Computed values

Compound & Case & Theory & Remark & Result \\
\hline
thermal ALD of RuAl on Al-terminated RuAl(100) from Ru(Me-amd)2(CO)2, then Al(N(CH3)2)3, then H2 & doses: 10 Pa for 2 s then 100 Pa for 10 s then 100 Pa for 10 s, with 5 s purges, Me-amd: N,N'-dimethylacetamidinate & a mean-field microkinetic model on RPBE//rev-vdW-DF2 (worse than guessing on published processes) & this model missed its lab check; depends on steps whose barriers are unknown; growth from the precursor alone may be false; the precursor already loosens a ligand as it lands; the model has no sink for the precursor's carbon, so any that stays limits growth; no growth of RuAl, with solid C favoured; that may be false, as this functional puts deposition too far uphill & net growth per cycle (GPC) of Al at 100 °C 0.00 atoms/nm²; net growth per cycle (GPC) of Ru at 100 °C 0.00 atoms/nm² \\
thermal ALD of Al3Ti on Al-terminated Al3Ti(110) from TiCpCl3, then AlI3, then H2 & doses: 10 Pa for 2 s then 100 Pa for 10 s then 100 Pa for 10 s, with 5 s purges & a mean-field microkinetic model on rev-vdW-DF2 (worse than guessing on published processes) & this model missed its lab check; the model has no sink for the precursor's carbon, so any that stays limits growth; etching, with solid TiC favoured; that may be false, as this functional puts deposition too far uphill & net growth per cycle (GPC) of Al at 300 °C -1.6 atoms/nm²; net growth per cycle (GPC) of Ti at 300 °C -0.52 atoms/nm² \\
thermal ALD of TiAl on Al-terminated γ-TiAl(110) from Ti(N(CH3)2)2Cl2, then AlH3(N(CH3)3) & doses: 10 Pa for 2 s then 100 Pa for 10 s, with 5 s purges & a mean-field microkinetic model on RPBE//rev-vdW-DF2 (worse than guessing on published processes) & this model missed its lab check; growth from the precursor alone may be false; the model has no sink for the precursor's carbon, so any that stays limits growth; some by-products' volatility is assumed; saturation is unsure, as dense layers rebuild the surface; no growth of TiAl; that may be false, as this functional puts deposition too far uphill; not yet steady & net growth per cycle (GPC) of Al at 200 °C 0.12 atoms/nm²; net growth per cycle (GPC) of Ti at 200 °C 0.00 atoms/nm² \\
thermal ALD of NiAl on Al/Ni-terminated NiAl(110) from Ni(CO)4, then Al(CH3CH(CH2)CH3)3 & doses: 10 Pa for 2 s then 100 Pa for 10 s, with 5 s purges & a mean-field microkinetic model on rev-vdW-DF2 (worse than guessing on published processes) & this model missed its lab check; growth from the precursor alone may be false; the model has no sink for the precursor's carbon, so any that stays limits growth; the cycles deposit an excess of the co-reactant's metal, with solid C favoured; the co-reactant alone keeps depositing its own metal; the precursor alone deposits more if its residues can form a compound & net growth per cycle (GPC) of Al at 300 °C 8.9 atoms/nm²; net growth per cycle (GPC) of Ni at 300 °C 0.065 atoms/nm²; net growth per cycle (GPC) of Al at 400 °C 280 atoms/nm²; net growth per cycle (GPC) of Ni at 400 °C 0.11 atoms/nm² \\
thermal ALD of IrAl on Al/Ir-terminated IrAl(110) from Ir(C2H4)2Cp, then AlI3, then H2 & doses: 10 Pa for 2 s then 100 Pa for 10 s then 100 Pa for 10 s, with 5 s purges & a mean-field microkinetic model on r2SCAN+rVV10//rev-vdW-DF2 (worse than guessing on published processes) & this model missed its lab check; the model has no sink for the precursor's carbon, so any that stays limits growth; self-limited growth & net growth per cycle (GPC) of Al at 200 °C 1.4 atoms/nm²; net growth per cycle (GPC) of Ir at 200 °C 1.4 atoms/nm²; net growth per cycle (GPC) of Al at 300 °C 0.85 atoms/nm²; net growth per cycle (GPC) of Ir at 300 °C 0.85 atoms/nm²; net growth per cycle (GPC) of Al at 400 °C 2.0 atoms/nm²; net growth per cycle (GPC) of Ir at 400 °C 2.0 atoms/nm² \\
thermal ALD recipe for Al$_{3}$Sc that doses Sc(acac)3 first, AlI$_{3}$ second and H$_{2}$ last onto (111)-oriented, Al/Sc-terminated Al$_{3}$Sc & doses: 10 Pa for 2 s then 100 Pa for 10 s then 100 Pa for 10 s, with 5 s purges, acac: acetylacetonate & a mean-field microkinetic model on rev-vdW-DF2 (worse than guessing on published processes) & this model missed its lab check; the model has no sink for the precursor's carbon, so any that stays limits growth; etching, with solid C favoured; that may be false, as this functional puts deposition too far uphill; the outcome rests on a by-product's vapour pressure, which is very unsure & net growth per cycle (GPC) of Al at 300 °C -3.9 atoms/nm²; net growth per cycle (GPC) of Sc at 300 °C -1.3 atoms/nm² \\
thermal ALD of CuAl2 on Al-terminated θ-CuAl2(001) from Cu(P(CH3)3)(acac), then AlI3, then H2 & doses: 10 Pa for 2 s then 100 Pa for 10 s then 100 Pa for 10 s, with 5 s purges, acac: acetylacetonate & a mean-field microkinetic model on RPBE//rev-vdW-DF2 (worse than guessing on published processes) & this model missed its lab check; the precursor already loosens a ligand as it lands; the model has no sink for the precursor's carbon, so any that stays limits growth; saturation is unsure, as dense layers rebuild the surface; etching; that may be false, as this functional puts deposition too far uphill; the amount may depend on the film's assumed reach; etching may be this functional's error & net growth per cycle (GPC) of Al at 400 °C -10 atoms/nm²; net growth per cycle (GPC) of Cu at 400 °C -5.0 atoms/nm² \\
thermal ALD of RhAl on Al/Rh-terminated RhAl(110) from RhF6, then Al(N(CH3)2)3, then H2 & doses: 10 Pa for 2 s then 100 Pa for 10 s then 100 Pa for 10 s, with 5 s purges & a mean-field microkinetic model on optB88-vdW//rev-vdW-DF2 (worse than guessing on published processes) & this model missed its lab check; saturation is unsure, as dense layers rebuild the surface; self-limited growth, off the film's composition, with solid AlF3 favoured; not yet steady & net growth per cycle (GPC) of Al at 100 °C 0.00 atoms/nm²; net growth per cycle (GPC) of Rh at 100 °C 0.36 atoms/nm² \\
thermal ALD of Al3Ta on Al-terminated Al3Ta(110) from TaCp(CO)4, then Al(N(CH3)2)3, then H2 & doses: 10 Pa for 2 s then 100 Pa for 10 s then 100 Pa for 10 s, with 5 s purges & a mean-field microkinetic model on r2SCAN+rVV10//rev-vdW-DF2 (worse than guessing on published processes) & this model missed its lab check; the model has no sink for the precursor's carbon, so any that stays limits growth; no growth of Al3Ta, with solid AlN favoured; that may be false, as this functional puts deposition too far uphill & net growth per cycle (GPC) of Al at 300 °C 0.00 atoms/nm²; net growth per cycle (GPC) of Ta at 300 °C 0.00 atoms/nm² \\
thermal AB-cycle ALD of CoAl (A = CoCl$_{2}$, B = AlH(CH$_{3}$)$_{2}$) on Al/Co-terminated CoAl(110) & doses: 10 Pa for 2 s then 100 Pa for 10 s, with 5 s purges & a mean-field microkinetic model on r2SCAN+rVV10//rev-vdW-DF2 (worse than guessing on published processes) & this model missed its lab check; growth from the precursor alone may be false; the slab's lower magnetic state isn't used; no growth of CoAl, with solid C favoured; that may be false, as this functional puts deposition too far uphill; the co-reactant alone keeps depositing its own metal; not yet steady & net growth per cycle (GPC) of Al at 200 °C 0.33 atoms/nm²; net growth per cycle (GPC) of Co at 200 °C 0.12 atoms/nm² \\